DFT results

| crystal | space group | functional | result | measured |
|---|---|---|---|---|
| trigonal K2PdC2 | P-3m1 | DFT-r2SCAN | elastic constant C33 261.3 GPa; elastic constant C44 5.96 GPa; Poisson's ratio (Hill average) 0.311 | - |
| hexagonal WO3 | P6/mmm | DFT (LDA) | elastic constant C33 630.1 GPa; elastic constant C44 60.23 GPa; Poisson's ratio (Hill average) 0.241; longitudinal speed of sound in a polycrystal 7.381 km/s; transverse speed of sound in a polycrystal 4.310 km/s; elastic Debye temperature 579.5 K | WO3 (phase not stated): Debye temperature 380 K (1 to 55 K, calorimetric, heat capacity) |